{"compound": "Ca₂Mg₃Y", "space_group": "P4/mmm", "method": "GAM", "electronic density of states near the Fermi level (within about 0.4 eV) [states/eV per atom]": 0.909}
{"compound": "AsHg₇Te₇Zn", "space_group": "Cm", "system": "middle pair", "method": "HSE06", "remark": "doubtful: it includes the strain energy of another functional's geometry", "binding energy E_b of the defect pair (negative for attraction) [eV]": 0.088}
{"compound": "Mo3VS6Se2", "space_group": "Pm", "system": "neutral Se-on-S antisite (site 2 of 6), 24-atom cell", "method": "GFN1-xTB (tight binding)", "remark": "doubtful: it relaxed to a cell whose proportions differ from the given one's by over 8%", "electronic density of states near the Fermi level (within about 0.4 eV) [states/eV per atom]": 0.532}
{"compound": "titanium(IV) selenide", "space_group": "C2/m", "system": "In_Ti defect, 1 in 12", "method": "PET-OMat-S (machine-learned potential)", "remark": "doubtful: it includes the strain energy of another functional's geometry", "substitutional energy [eV]": 2.92}